Computed values

At the r²SCAN+rVV10 level, Bi substituting for Sn in Hf2ZrSnSe8 in P3m1 (1 in 4) (remark: doubtful: the moment doesn't fit the electron count, so bands are partly filled on this k-mesh) shows a net spin magnetic moment per cell of 0.556 Bohr magnetons and a maximum site-projected spin moment of 0.057 Bohr magnetons.
At the r²SCAN+rVV10 level, the point defect V(Na)^0 (site 1 of 4) in Na4TiO4 in #2 (36 atoms/cell) shows a net spin magnetic moment per cell of 1 Bohr magnetons and a maximum site-projected spin moment of 0.281 Bohr magnetons.
At the DFT (PBEsol) level, Al substituting for Co in Sr3CoPtO6 in R-3c (1 in 4) shows a net spin magnetic moment per cell of 8 Bohr magnetons and a maximum site-projected spin moment of 2.334 Bohr magnetons.
According to optPBE-vdW, the point defect Se(O) in SbFeO2F2 in #15 (substituted fraction x = 1/12) has a net spin magnetic moment per cell of 0.001 Bohr magnetons and a maximum site-projected spin moment of 3.970 Bohr magnetons.
At the r²SCAN+rVV10 level, the point defect Cu(Zn) in MgCdZnSe3 in #8 (substituted fraction x = 1/6) shows a net spin magnetic moment per cell of 1 Bohr magnetons and a maximum site-projected spin moment of 0.387 Bohr magnetons.
According to rVV10, the point defect N(i)^0 in H2HgNCl in #51 (40 atoms/cell) has a net spin magnetic moment per cell of 1 Bohr magnetons and a maximum site-projected spin moment of 0.166 Bohr magnetons.
At the HSE06 hybrid DFT level, the point defect v(Se)^0 (next to 1 Ga and 3 Mn) in Mn3GaVSe8 in #160 (26 atoms/cell) shows a net spin magnetic moment per cell of 26 Bohr magnetons and a maximum site-projected spin moment of 4.130 Bohr magnetons.
At the N12 level, a neutral Ga vacancy (next to 1 In and 3 S) in In4Ga4S3Se5 in P3m1 (48-atom cell) (remark: doubtful: the moment doesn't fit the electron count, so bands are partly filled on this k-mesh) shows a net spin magnetic moment per cell of 0.618 Bohr magnetons and a maximum site-projected spin moment of 0.041 Bohr magnetons.